Relaxed structures from a DFT study of the recoil ejection of Mo from the surface of initially bare Mo(100), then modified (added N: 10.1 per nm²)

They can include metastable forms, forms that only their symmetry keeps from distorting, and reference structures, such as a clean host or a free molecule. Many lattices were held, and may come from another functional. Learned potentials proposed many of the starting structures, and made any amorphous part.

A slab (56 Mo and 8 N atoms), relaxed in r2SCAN with the first 16 atoms held:
64
Lattice="8.8926 0 0 0 8.8926 0 0 0 23.8" pbc="T T F"
Mo 2.223 0 2
Mo 6.67 0 2
Mo 0 2.223 2
Mo 4.446 2.223 2
Mo 2.223 4.446 2
Mo 6.67 4.446 2
Mo 0 6.67 2
Mo 4.446 6.67 2
Mo 0 0 3.572
Mo 4.446 0 3.572
Mo 2.223 2.223 3.572
Mo 6.67 2.223 3.572
Mo 0 4.446 3.572
Mo 4.446 4.446 3.572
Mo 2.223 6.67 3.572
Mo 6.67 6.67 3.572
Mo 0.002 2.225 5.15
Mo 4.448 2.225 5.15
Mo 6.671 4.448 5.15
Mo 0.002 6.671 5.15
Mo 4.448 6.671 5.15
Mo 2.225 0.001 5.15
Mo 6.671 0.001 5.15
Mo 2.225 4.448 5.15
Mo 4.441 0.002 6.693
Mo 8.888 0.002 6.693
Mo 2.225 2.218 6.693
Mo 6.671 2.218 6.693
Mo 4.442 4.448 6.693
Mo 8.888 4.448 6.693
Mo 2.225 6.665 6.693
Mo 6.671 6.665 6.693
Mo 2.224 0.001 8.292
Mo 6.67 0.001 8.292
Mo 0.002 2.225 8.29
Mo 4.448 2.225 8.29
Mo 2.224 4.447 8.292
Mo 6.67 4.447 8.292
Mo 0.002 6.672 8.29
Mo 4.448 6.671 8.29
Mo 2.214 2.226 9.792
Mo 6.66 2.225 9.791
Mo 0.002 4.437 9.791
Mo 4.449 4.437 9.792
Mo 2.214 6.672 9.791
Mo 6.66 6.672 9.792
Mo 0.003 8.883 9.792
Mo 4.449 8.883 9.791
Mo 2.392 0.17 11.594
Mo 6.839 0.169 11.594
Mo 4.302 2.078 11.592
Mo 8.748 2.078 11.592
Mo 2.393 4.615 11.594
Mo 6.838 4.616 11.594
Mo 4.302 6.525 11.592
Mo 8.748 6.525 11.592
N 2.124 2.271 11.841
N 6.571 2.269 11.84
N 0.046 4.347 11.84
N 4.494 4.347 11.842
N 2.124 6.716 11.84
N 6.571 6.717 11.842
N 0.048 8.794 11.841
N 4.492 8.793 11.84
